DFT results

Formula & Case & Functional & avg. Bader charge (bonded Al neighbors, pre-kick) [e] & avg. Bader charge (bonded F neighbors, pre-kick) [e] & avg. Bader charge (bonded O neighbors, pre-kick) [e] \\
\hline
α-phase Al2O3(0001), bare before modification, O replaced by 2 F, 5.1 per nm² & recoil ejection of AlF from the surface, outward normal kick, whole AlF moiety with shared ligands, anchored by 2 Al-O, 2 Al-F and 1 F-Al bonds, Al 1.70 Å below the highest atom, 1.37 nm² cell, 0 K & r²SCAN & 2.52 & -0.89 & -1.65 \\